Computed values

- Cs2SiH6(11-20) (P-3m1), film thickness 8.6 Å: PET-MAD-S 1.6 (machine-learned potential) surface energy γ 0.35 J/m^2